DFT results

Compound	Symmetry	Method	Cd-site bond length averaged over the 6 nearest neighbours [Å]
Mg5CdO6	C2/m	DFT (PBE)	2.301